First-principles data

rev-vdW-DF2 predicts that Ta(NH2)F4* decomposition to TaF4* and NH2* over the N-terminated (10-11) facet of epsilon-TaN (remark: an earlier saddle may be higher) has a Ta-N distance in the transition state (breaking bond) of 3.56 Å, a magnitude of the transition state's imaginary frequency (rigid slab) of 109 cm-1, a net Bader charge on the adsorbate in the transition state of -0.79 e and a zero-point correction to the forward barrier of -0.07 eV.